First-principles data

formula, space group, method, remark, energy relative to the I-4m2 ordering [meV atom⁻¹]
InSc2YN4, No. 66, PBE, doubtful: it includes the strain energy of another functional's geometry, -7.593
Al3As2Sb, No. 21, PBEsol+D3, doubtful: it includes the strain energy of another functional's geometry, -0.859